Computed values

1. La$_3$Zn$_2$ (001) surface in I4/mmm, no. 139, d$_{slab}$ = 9.5 Å: HSE06 work function 2.7 eV
2. ordered GaTe$_{0.75}$S$_{0.25}$ in P-3m1, no. 164, Zn dopant on a Ga site (ZnGa) (site 2 of 4), 1 of 24 replaced: r2SCAN+D3(BJ)-ATM+SOC (remark: doubtful: it includes the strain energy of another functional's geometry) substitution energy 0.6 eV
3. ordered NbW$_{0.5}$Mo$_{0.5}$ (110) surface in Fm-3m, no. 225, d$_{slab}$ = 9.0 Å: PBEsol work function 4.6 eV
4. In2AlSb3 in Imm2, (010) surface, 13.5 Å film: r2SCAN surface energy 0.5 J/m2